Compound  System  Theory  Remark  Initial-state σ(ΔEB) of In 1s across atoms [eV]  Minimum minus mean In 1s binding energy in the initial-state approximation [eV]  Largest upward shift of the In 1s core-level binding energy from its site-averaged value (initial-state model) [eV]
amorphous InGaZnO4 cooled from the melt at 3 K/ps  24 In atoms, defect-free, quenched sample 3  r²SCAN  not checked against measurements; a learned potential made the glass  0.28  -0.48  0.55
In-Ga-Zn oxide (amorphous, 2:2:1 metal atomic ratio)  28 In atoms, defect-free, quenched sample 7  r²SCAN  not checked against measurements; a learned potential made the glass  0.28  -0.67  0.69